Calculated properties

crystal, system, functional, remark, density of states N(E) averaged over approximately E_F ± 0.2 eV [states/eV per atom]
rock-salt silver fluoride, -0.5% biaxial strain in the (110) plane, AM05, doubtful, 0.191